Calculated properties

With UppASD on a fit to orders in HSE06, we obtain for Ruddlesden-Popper Sr3Fe2O6 in I4/mmm a Néel temperature that the spin dynamics takes of 453 K, a frequency of the highest magnons at 300 K of 15.2 THz and a width of the highest magnons' line at 300 K of 1.8 THz.